First-principles data

Q: What does r2SCAN, with independent particles give for eta-carbide-type Ti$_{4}$Cu$_{2}$O?
A: The film's extinction coefficient k at 193 nm is 2.05, the film's refractive index n at 193 nm is 1.11 and the thickness for an optical density of 3 at 193 nm is 54 nm.

Task: estimate the r2SCAN meta-GGA result for MnTiSe4 (P-3m1).
Answer: formation energy -0.99 eV per atom